Calculated properties

PBEsol on rescaled r2SCAN geometries gives hydrogen trapped by the niobium vacancy in NbSi2 (space group P6_222) (H with 2 Si and 1 Nb neighbors) (remark: not checked against measurements) an Eb of interstitial H to the vacancy (no ZPE, Eb > 0 for attraction) of 0.47 eV and a H–vacancy binding energy (relative to interstitial H, positive for attraction, with r2SCAN ZPE correction) of 0.48 eV.
r2SCAN on HSE06 geometries predicts that Na on Mg's site next to a vacancy of Mg in MgO (space group Fm-3m) (charge +1, spin 2, about C2v symmetry, nucleus: Mg with 6 O at 2.00 to 2.23 Å, 4.7 Å from the atom with the most spin, mean of 2 alike) (remark: the isotropic part lacks core polarization) has an isotropic hyperfine constant a(²⁵Mg) of 1.12 MHz and a b(²⁵Mg) = (A∥ − a)/2 of -0.16 MHz.